We ran r²SCAN+rVV10 on orthorhombic GeTe3 (space group Pmm2) and found that its unscreened free-carrier plasma energy ħω_p is 7.63 eV, its minimum principal-axis bare plasma energy ħω_p,min is 6.97 eV, its energy of the lowest plasmon mode is 5.92 eV, its plasmonic figure of merit −ε′/ε″ at 633 nm is 0.44, its opaque-surface solar absorptance α_sol is 25 % and its VLT (10 nm film) is 16 %.

We ran r²SCAN on tetragonal Sr2MgAu3Ge4 (space group P-4m2) and found that its unscreened free-carrier plasma energy ħω_p is 4.25 eV, its minimum principal-axis bare plasma energy ħω_p,min is 3.06 eV, its energy of the lowest plasmon mode is 12.84 eV, its plasmonic figure of merit −ε′/ε″ at 633 nm is 0.21, its opaque-surface solar absorptance α_sol is 42 % and its VLT (10 nm film) is 40 %.

We ran r²SCAN on tetragonal Y2PdZn (space group P4/mmm) and found that its unscreened free-carrier plasma energy ħω_p is 5.01 eV, its minimum principal-axis bare plasma energy ħω_p,min is 4.75 eV, its energy of the lowest plasmon mode is 11.62 eV, its plasmonic figure of merit −ε′/ε″ at 633 nm is 0.28, its opaque-surface solar absorptance α_sol is 42 % and its VLT (10 nm film) is 44 %.

We ran r²SCAN on tetragonal Ca2Au4Ga3Al (space group P-4m2) and found that its unscreened free-carrier plasma energy ħω_p is 5.38 eV, its minimum principal-axis bare plasma energy ħω_p,min is 3.32 eV, its energy of the lowest plasmon mode is 11.19 eV, its plasmonic figure of merit −ε′/ε″ at 633 nm is 0.45, its opaque-surface solar absorptance α_sol is 29 % and its VLT (10 nm film) is 25 %.

We ran r²SCAN on orthorhombic ZrAsP (space group Pnma) and found that its unscreened free-carrier plasma energy ħω_p is 2.02 eV, its minimum principal-axis bare plasma energy ħω_p,min is 1.31 eV, its energy of the lowest plasmon mode is 18.91 eV, its opaque-surface solar absorptance α_sol is 49 %, its VLT (10 nm film) is 22 % and its hyperbolic bandwidth is 0.00 eV.

We ran r²SCAN on orthorhombic Sc2IrSi (space group Amm2) and found that its unscreened free-carrier plasma energy ħω_p is 3.75 eV, its minimum principal-axis bare plasma energy ħω_p,min is 2.40 eV, its energy of the lowest plasmon mode is 15.92 eV, its plasmonic figure of merit −ε′/ε″ at 633 nm is 0.49, its opaque-surface solar absorptance α_sol is 40 % and its VLT (10 nm film) is 26 %.

We ran r²SCAN on hexagonal GdNiP (space group P6_3/mmc) and found that its unscreened free-carrier plasma energy ħω_p is 3.37 eV, its minimum principal-axis bare plasma energy ħω_p,min is 2.16 eV, its energy of the lowest plasmon mode is 16.70 eV, its opaque-surface solar absorptance α_sol is 55 %, its VLT (10 nm film) is 39 % and its hyperbolic bandwidth is 0.00 eV.

We ran r²SCAN on La2RuCuN (space group P4/mmm) and found that its unscreened free-carrier plasma energy ħω_p is 4.08 eV, its minimum principal-axis bare plasma energy ħω_p,min is 3.99 eV, its energy of the lowest plasmon mode is 11.78 eV, its plasmonic figure of merit −ε′/ε″ at 633 nm is 0.30, its opaque-surface solar absorptance α_sol is 44 % and its VLT (10 nm film) is 29 %.